Crystal & Space group & System & Method & Remark & Result \\
\hline
niobium disulfide & R$\bar{3}$m, No. 166 & - & GFN1-xTB (tight binding) & - & elastic constant C44 -24.29 GPa \\
SiN$_{2}$ & Pa$\bar{3}$, No. 205 & +1.2% [001] uniaxial strain & PBEsol & doubtful & hole mass (harmonic mean over directions) 0.699 m_e \\